{"compound": "O vacancy near the interface of HfO2/SiO2 on Si(001) (model 2)", "system": "3.1 Å into the amorphous HfO2 from interface 3, the second interface of SiO2 with HfO2, at a site bonded to 3 Hf", "method": "TASK", "remark": "one site in one model; shallow levels aren't counted; a nearby site is lower; a lower state of another sort isn't counted; includes a wider rearrangement of the stack; a lower structure may be missing", "charge state of lowest formation energy over the whole Si band gap [e]": 2}
{"compound": "C on Si's site near the interface of SiO2 on Si(001) (model 3)", "system": "3.6 Å into the Si from interface 1", "method": "TASK", "remark": "one site in one model; shallow levels aren't counted", "charge state of lowest formation energy over the whole Si band gap [e]": 0.00}
{"compound": "N dangling bond (backed by two Si) with S in place of the N near the interface of Si3N4 on Si(001)", "system": "0.4 Å into the amorphous Si3N4 from interface 1", "method": "r2SCAN meta-GGA", "remark": "one site in one model; shallow levels aren't counted; its depth differs with its charge", "charge state of lowest formation energy over the whole Si band gap [e]": 0.00}
{"compound": "N-for-Si substitution near the HfO2/Si(001) interface", "system": "1.8 Å into the Si from interface 1, the upper (001) face of Si against HfO2", "method": "HSE06 hybrid DFT", "remark": "one site in one model; shallow levels aren't counted; includes a wider rearrangement of the stack", "charge state of lowest formation energy over the whole Si band gap [e]": -1}